Relaxed structures from a DFT study of an ordered monolayer of the thiol C4H10S (R-SH → RS* + ½ H2, R = butyl) on bare RuAl(110)

They can include metastable forms, forms that only their symmetry keeps from distorting, and reference structures, such as a clean host or a free molecule. Many lattices were held, and may come from another functional. Learned potentials proposed many of the starting structures, and made any amorphous part.

A slab (12 Al, 8 C, 18 H, 12 Ru and 2 S atoms), relaxed in rev-vdW-DF2 with the first 12 atoms held:
52
Lattice="-5.9535 4.2098 0 -2.9768 -4.2098 0 0 0 30" pbc="T T F"
Ru -2.977 -2.105 1
Al -7.442 0 1
Al -4.465 0 1
Al -1.488 0 1
Ru -5.954 2.105 1
Ru -2.977 2.105 1
Al -4.465 -2.105 3.105
Al -1.488 -2.105 3.105
Ru -5.954 0 3.105
Ru -2.977 0 3.105
Ru 0 0 3.105
Al -4.465 2.105 3.105
Ru -2.976 -2.101 5.205
Al -7.433 0.008 5.246
Al -4.476 -0.011 5.246
Al -1.489 0.004 5.176
Ru -5.952 2.103 5.209
Ru -2.98 2.107 5.217
Al -4.473 2.084 7.238
Al -4.482 -2.185 7.288
Al -1.465 -2.043 7.287
Ru -8.892 0.01 7.375
Ru -3.013 -0.042 7.388
Ru -5.972 -0.046 7.693
S -4.237 -0.073 9.326
S -7.693 0.226 9.347
H -5.551 2.232 9.952
H -4.937 -2.273 10.157
C -4.257 -1.485 10.53
C -5.061 3.039 10.517
H -3.235 -1.897 10.556
H -4.097 2.662 10.892
H -0.942 -0.287 11.228
H -5.613 -0.322 11.741
C -5.956 3.518 11.653
C -4.697 -0.925 11.879
H -6.802 1.585 12.075
H -3.931 -0.216 12.244
H -8.445 0.14 12.194
H -2.703 1.482 12.538
C -6.276 2.383 12.631
C -4.956 -1.995 12.939
H -5.331 1.935 12.991
H -4.028 -2.559 13.134
H -2.123 -0.945 13.497
C -1.164 -1.38 13.825
H -6.43 -0.852 14.072
C -5.487 -1.4 14.243
H -0.639 -0.613 14.419
H -7.343 1.985 14.496
H -4.765 -0.687 14.676
H -5.682 -2.179 14.996

A slab (12 Al, 8 C, 18 H, 12 Ru and 2 S atoms), relaxed in rev-vdW-DF2 with the first 12 atoms held:
52
Lattice="-5.9535 4.2098 0 -2.9768 -4.2098 0 0 0 30" pbc="T T F"
Ru -2.977 -2.105 1
Al -7.442 0 1
Al -4.465 0 1
Al -1.488 0 1
Ru -5.954 2.105 1
Ru -2.977 2.105 1
Al -4.465 -2.105 3.105
Al -1.488 -2.105 3.105
Ru -5.954 0 3.105
Ru -2.977 0 3.105
Ru 0 0 3.105
Al -4.465 2.105 3.105
Ru -2.98 -2.105 5.21
Al -7.437 -0.003 5.184
Al -4.457 0.009 5.249
Al -1.503 -0.008 5.242
Ru -5.956 2.104 5.201
Ru -2.973 2.102 5.215
Al -4.458 -2.084 7.248
Al -7.468 2.022 7.287
Al -4.448 2.188 7.272
Ru -5.91 0.039 7.394
Ru -0.061 -0.014 7.368
Ru -2.967 0.037 7.68
S -1.266 -0.338 9.323
S -4.663 0.164 9.34
H -4.973 2.543 9.871
H -4.285 -2.266 10.23
C -4.537 1.68 10.402
H -3.461 1.876 10.525
C -3.89 -3.234 10.584
H -2.788 -3.153 10.591
H -6.318 1.461 11.606
C -5.219 1.431 11.742
H -2.549 0.567 11.954
C -1.445 0.603 11.963
H -4.981 0.408 12.094
H -1.117 -0.418 12.224
H -5.032 3.46 12.492
H -4.259 -1.596 12.749
C -4.784 2.433 12.813
H -3.683 2.41 12.899
C -3.933 -2.617 13.028
H -2.827 -2.589 13.01
H -6.513 2.16 14.121
C -5.411 2.128 14.173
C -4.419 -2.955 14.437
H -5.129 1.118 14.515
H -2.542 1.222 14.485
H -1.069 0.27 14.758
H -5.088 2.846 14.944
H -4.073 -2.21 15.171

A slab (12 Al, 8 C, 18 H, 12 Ru and 2 S atoms), relaxed in rev-vdW-DF2 with the first 12 atoms held:
52
Lattice="-5.9535 4.2098 0 -2.9768 -4.2098 0 0 0 30" pbc="T T F"
Ru -2.977 -2.105 1
Al -7.442 0 1
Al -4.465 0 1
Al -1.488 0 1
Ru -5.954 2.105 1
Ru -2.977 2.105 1
Al -4.465 -2.105 3.105
Al -1.488 -2.105 3.105
Ru -5.954 0 3.105
Ru -2.977 0 3.105
Ru 0 0 3.105
Al -4.465 2.105 3.105
Ru -2.975 -2.106 5.193
Al -7.419 0.007 5.241
Al -4.487 -0.01 5.243
Al -1.488 0 5.189
Ru -5.948 2.107 5.221
Ru -2.984 2.1 5.218
Al -4.491 -2.229 7.266
Al -1.459 -1.969 7.275
Al -4.467 2.101 7.278
Ru -8.841 0.03 7.357
Ru -3.058 -0.024 7.359
Ru -5.945 -0.017 7.73
S -4.209 -0.547 9.292
S -7.67 0.609 9.256
H -3.716 1.613 10.312
H -5.939 3.156 10.514
C -3.813 0.587 10.701
C -8.173 -0.292 10.805
H -2.81 0.244 11.013
H -7.278 -0.782 11.216
H -3.632 -2.94 11.277
H -5.747 0.992 11.564
C -2.781 -3.457 11.762
C -4.823 0.449 11.831
H -2.012 -2.677 11.928
H -5.101 -0.619 11.933
H -1.073 -0.527 12.966
C -3.212 -4.029 13.115
H -3.966 1.997 13.086
C -4.298 0.946 13.18
H -8.337 -0.409 13.548
H -3.399 0.364 13.451
H -4.428 -2.307 13.678
H -6.247 1.41 14.043
C -3.619 -2.929 14.095
H -2.766 -2.262 14.311
C -5.343 0.829 14.289
H -5.649 -0.221 14.432
H -3.971 -3.343 15.053
H -4.958 1.199 15.253

A slab (8 Al, 4 C, 9 H, 8 Ru and 1 S atoms), relaxed in rev-vdW-DF2 with the first 8 atoms held:
30
Lattice="-2.9768 4.2098 0 -2.9768 -4.2098 0 0 0 30" pbc="T T F"
Ru -2.977 -2.105 1
Al -4.465 0 1
Al -1.488 0 1
Ru -2.977 2.105 1
Al -1.488 -2.105 3.105
Ru -2.977 0 3.105
Ru 0 0 3.105
Al -1.488 2.105 3.105
Ru -2.981 -2.11 5.205
Al -1.487 -0.006 5.168
Ru -2.972 2.099 5.205
Al -4.466 -0.003 5.271
Al -1.488 -2.09 7.26
Al -1.488 2.097 7.287
Ru -2.938 0.018 7.433
Ru -0.038 0.018 7.438
S -4.462 -0.09 9.201
H -1.597 -1.928 9.828
C -4.423 1.336 10.386
H -2.282 1.512 10.462
H -2.323 -3.027 11.041
C -3.12 1.356 11.168
H -2.95 0.374 11.648
H -3.305 3.429 11.743
C -3.113 2.456 12.233
H -3.926 -1.535 12.308
H -3.952 2.295 12.937
C -1.792 2.506 12.999
H -1.605 1.556 13.528
H -4.76 -0.895 13.747

A slab (8 Al, 4 C, 9 H, 8 Ru and 1 S atoms), relaxed in rev-vdW-DF2 with the first 8 atoms held:
30
Lattice="5.9535 0 0 0 4.2098 0 0 0 30" pbc="T T F"
Al 1.488 0 1
Al 4.465 0 1
Ru 0 2.105 1
Ru 2.977 2.105 1
Ru 0 0 3.105
Ru 2.977 0 3.105
Al 1.488 2.105 3.105
Al 4.465 2.105 3.105
Ru 0.011 2.093 5.211
Ru 2.964 2.098 5.214
Al 1.492 4.199 5.177
Al 4.463 4.202 5.238
Al 4.463 2.111 7.208
Ru 0.008 0.009 7.416
Ru 2.959 0.045 7.438
Al 1.482 2.123 7.385
S 4.479 4.078 9.177
H 5.122 1.967 10.248
H 1.974 1.017 10.59
C 4.878 0.961 10.626
H 2.702 2.6 10.79
H 5.805 0.493 10.993
C 2.496 1.656 11.324
C 3.819 0.999 11.72
H 3.635 4.188 12.103
H 0.691 2.471 12.257
C 1.608 1.928 12.538
H 4.262 1.559 12.569
H 1.305 0.992 13.039
H 2.142 2.539 13.286

A slab (8 Al, 4 C, 9 H, 8 Ru and 1 S atoms), relaxed in rev-vdW-DF2 with the first 8 atoms held:
30
Lattice="-2.9768 4.2098 0 -2.9768 -4.2098 0 0 0 30" pbc="T T F"
Ru -2.977 -2.105 1
Al -4.465 0 1
Al -1.488 0 1
Ru -2.977 2.105 1
Al -1.488 -2.105 3.105
Ru -2.977 0 3.105
Ru 0 0 3.105
Al -1.488 2.105 3.105
Ru -2.981 -2.101 5.205
Al -4.464 0.006 5.17
Ru -2.972 2.111 5.204
Al -1.49 0.002 5.271
Al -4.464 -2.095 7.291
Al -4.466 2.078 7.262
Ru -5.924 -0.022 7.432
Ru -3.011 -0.018 7.433
S -1.484 0.083 9.212
H -1.883 -2.24 9.883
C -1.432 -1.364 10.387
H -3.338 2.644 10.547
H -3.891 -0.039 10.859
H -4.078 -1.781 11.058
C -3.669 -0.875 11.546
C -2.155 -1.034 11.687
H -1.724 -0.115 12.13
H -1.938 -1.851 12.404
H -5.43 -0.478 12.787
C -4.348 -0.649 12.896
H -3.922 0.229 13.412
H -4.211 -1.517 13.562

A slab (20 Al, 8 C, 18 H, 20 Ru and 2 S atoms), relaxed in rev-vdW-DF2 with the first 20 atoms held:
68
Lattice="-8.9303 8.4196 0 -2.9768 -4.2098 0 0 0 30" pbc="T T F"
Ru -2.977 -2.105 1
Al -4.465 0 1
Al -1.488 0 1
Ru -8.93 2.105 1
Ru -5.954 2.105 1
Ru -2.977 2.105 1
Al -10.419 4.21 1
Al -7.442 4.21 1
Al -4.465 4.21 1
Ru -8.93 6.315 1
Al -4.465 -2.105 3.105
Al -1.488 -2.105 3.105
Ru -5.954 0 3.105
Ru -2.977 0 3.105
Ru 0 0 3.105
Al -7.442 2.105 3.105
Al -4.465 2.105 3.105
Ru -8.93 4.21 3.105
Ru -5.954 4.21 3.105
Al -7.442 6.315 3.105
Ru -2.977 -2.088 5.205
Al -7.434 -0.007 5.194
Al -4.47 0.014 5.208
Ru -8.941 2.093 5.203
Ru -5.951 2.118 5.202
Ru -2.972 2.103 5.213
Al -10.418 4.215 5.16
Ru -8.927 6.321 5.213
Al -1.478 0.012 5.268
Al -7.459 4.204 5.263
Al -7.473 2.036 7.229
Al -4.434 -2.043 7.292
Ru -5.97 -0.01 7.324
Al -4.462 2.082 7.326
Al -10.408 6.307 7.269
Al -7.458 6.289 7.294
Ru -2.93 0.006 7.444
Ru -5.992 4.146 7.437
Ru -11.841 4.198 7.443
Ru -9 4.171 7.443
S -1.425 0.065 9.235
S -7.489 4.139 9.227
H -6.041 0.319 9.577
H -8.017 1.811 9.674
H -10.49 6.113 9.837
H -5.355 2.589 10.121
C -7.519 2.596 10.278
C -1.351 -1.375 10.401
H -8.142 6.827 10.368
C -6.005 0.608 10.669
H -3.842 0.576 10.831
C -6.142 2.13 10.752
H -2.184 -1.21 11.106
H -4.614 -1.004 11.113
H -6.887 0.115 11.117
H -8.197 2.836 11.114
C -8.944 6.963 11.119
C -4.718 0.08 11.283
H -9.248 4.882 11.599
H -8.732 7.916 11.639
H -5.954 2.474 11.786
H -6.804 5.329 11.954
C -8.921 5.801 12.119
H -4.696 0.264 12.371
C -7.54 5.582 12.736
H -9.666 5.987 12.914
H -7.185 6.489 13.253
H -7.55 4.761 13.47

A slab (20 Al, 8 C, 18 H, 20 Ru and 2 S atoms), relaxed in rev-vdW-DF2 with the first 20 atoms held:
68
Lattice="2.9768 8.4196 0 -5.9535 4.2098 0 0 0 30" pbc="T T F"
Ru -2.977 2.105 1
Ru 0 2.105 1
Al -4.465 4.21 1
Al -1.488 4.21 1
Al 1.488 4.21 1
Ru -2.977 6.315 1
Ru 0 6.315 1
Al -1.488 8.42 1
Al 1.488 8.42 1
Ru -2.977 10.524 1
Ru 0 0 3.105
Al -1.488 2.105 3.105
Ru -2.977 4.21 3.105
Ru 0 4.21 3.105
Al -4.465 6.315 3.105
Al -1.488 6.315 3.105
Al 1.488 6.315 3.105
Ru -2.977 8.42 3.105
Ru 0 8.42 3.105
Al -1.488 10.524 3.105
Ru -0.006 2.105 5.187
Al -4.461 4.21 5.2
Al -1.492 4.218 5.209
Ru -2.969 6.33 5.204
Ru -0.007 6.322 5.208
Al -1.487 8.427 5.165
Ru -2.968 10.529 5.207
Ru -0.001 10.522 5.215
Al -4.463 8.422 5.254
Al 1.482 8.424 5.263
Al -4.468 6.258 7.217
Al 1.492 6.296 7.218
Al -1.484 2.156 7.27
Ru -2.992 4.199 7.325
Al -1.471 6.256 7.337
Ru 0.047 4.181 7.432
Ru -2.906 8.377 7.441
Ru -0.061 8.407 7.443
Ru 2.929 8.399 7.442
Al -1.507 10.544 7.352
S -4.404 8.223 9.214
S 1.423 8.637 9.221
H -2.823 4.408 9.626
H -4.806 5.859 9.628
H 0.829 6.435 10.083
H -2.191 6.723 10.085
C -4.358 6.668 10.241
H -2.614 10.818 10.211
C 1.336 7.309 10.522
C -2.806 4.741 10.703
C -2.968 6.263 10.73
H -0.64 4.683 10.872
H 0.896 2.653 11.071
C -3.238 11.173 11.053
H -3.685 4.256 11.161
H -1.446 3.149 11.285
H 0.682 7.737 11.302
C -1.527 4.246 11.361
H -2.753 12.089 11.437
H -1.381 9.173 11.574
H -2.789 6.65 11.75
H -3.877 9.254 11.818
C -3.257 10.105 12.152
H -1.5 4.523 12.429
C -1.845 9.614 12.473
H -1.2 10.446 12.806
H 2.212 6.299 13.059
H -1.846 8.852 13.268

A slab (20 Al, 8 C, 18 H, 20 Ru and 2 S atoms), relaxed in rev-vdW-DF2 with the first 20 atoms held:
68
Lattice="2.9768 8.4196 0 -5.9535 4.2098 0 0 0 30" pbc="T T F"
Ru -2.977 2.105 1
Ru 0 2.105 1
Al -4.465 4.21 1
Al -1.488 4.21 1
Al 1.488 4.21 1
Ru -2.977 6.315 1
Ru 0 6.315 1
Al -1.488 8.42 1
Al 1.488 8.42 1
Ru -2.977 10.524 1
Ru 0 0 3.105
Al -1.488 2.105 3.105
Ru -2.977 4.21 3.105
Ru 0 4.21 3.105
Al -4.465 6.315 3.105
Al -1.488 6.315 3.105
Al 1.488 6.315 3.105
Ru -2.977 8.42 3.105
Ru 0 8.42 3.105
Al -1.488 10.524 3.105
Ru -2.973 2.129 5.207
Ru 0.003 2.105 5.198
Ru -2.977 6.288 5.211
Ru 0 6.302 5.211
Al -4.451 8.424 5.183
Al -1.489 8.42 5.203
Al 1.475 8.416 5.195
Ru -2.981 10.541 5.202
Al -4.468 4.211 5.254
Al -1.485 4.208 5.255
Al -1.474 2.051 7.274
Al -4.47 6.35 7.284
Al -1.506 6.361 7.279
Ru -3.018 8.422 7.297
Ru 0.024 8.416 7.313
Al -1.483 10.473 7.255
Ru -5.921 4.199 7.411
Ru -0.015 4.226 7.402
Al 1.49 6.324 7.36
Ru -2.977 4.186 7.679
S -1.272 4.082 9.323
S -4.674 4.253 9.362
H -2.09 10.286 9.718
H -0.925 6.425 9.917
H 0.149 9.32 9.965
C -1.868 11.134 10.397
C -1.298 5.546 10.475
H -2.36 5.712 10.725
H 1.406 5.794 10.739
H 1.103 4.065 10.793
C -0.105 9.42 11.045
H -2.783 11.334 10.974
H -2.839 3.137 11.132
H -0.895 8.669 11.238
C -0.668 10.822 11.298
C 1.023 4.988 11.394
H -1.012 1.37 11.611
C -0.448 5.266 11.71
H 1.468 8.083 11.738
C 1.131 9.121 11.887
H -0.878 4.415 12.272
H -0.526 6.148 12.376
H -3.022 8.845 12.397
H -0.962 10.918 12.359
C -4.07 9.075 12.649
H 0.925 9.256 12.963
H 1.875 5.799 13.238
H -4.44 8.269 13.304
